DFT results

crystal	space group	system	functional	remark	result
clean InP(001)-2×4 with mixed dimers	-	neutral N atom on P's site, 2.77 nm² cell	r2SCAN+rVV10	includes a rearrangement of the surface	Bader charge of the N atom (in the top atomic layer) -1.42 e
C	Fd-3m	nitrogen in an interstitial position	r²SCAN	-	Q$_{Bader}$(N), q = +1 -1.58 e; Q$_{Bader}$(N), q = 0 -1.57 e; Q$_{Bader}$(N), q = -1 -1.51 e
CuAu-ordered Ga$_{0.5}$Al$_{0.5}$As	P-4m2	nitrogen in an interstitial position, atomically ordered alloy	r²SCAN	-	Q$_{Bader}$(N), q = +1 -1.98 e; Q$_{Bader}$(N), q = 0 -2.00 e; Q$_{Bader}$(N), q = -1 -2.00 e
4H-SiC	-	nitrogen at the carbon position, at the 2b Wyckoff position with 4 Si nearest neighbours, average distance 1.88 Å	r²SCAN	-	Q$_{Bader}$(N), q = +1 -2.38 e
ordered Hf$_{0.5}$Zr$_{0.5}$O$_{2}$	P-1	nitrogen at the oxygen position, ordered alloy, Wyckoff position 2i with 1 Hf, 2 Zr and 1 O neighbors at an average distance of 2.20 Å	r²SCAN	-	Q$_{Bader}$(N), q = +5 0.48 e; Q$_{Bader}$(N), q = +4 0.16 e; Q$_{Bader}$(N), q = +2 -0.52 e; Q$_{Bader}$(N), q = 0 -1.24 e; Q$_{Bader}$(N), q = -1 -1.63 e
H-covered 4H-SiC(11-20)	-	neutral N atom on C's site, 1.07 nm² cell	r2SCAN+rVV10	includes a rearrangement of the surface	Bader charge of the N atom (in the second atomic layer) -2.37 e
C-type Y$_{2}$O$_{3}$	-	nitrogen in an interstitial position	r²SCAN	this charge state isn't settled	Q$_{Bader}$(N), q = +1 -0.26 e
GaSb-I	-	nitrogen at the antimony position	r2SCAN+rVV10	-	Q$_{Bader}$(N), q = -1 -1.45 e; Q$_{Bader}$(N), q = -2 -1.47 e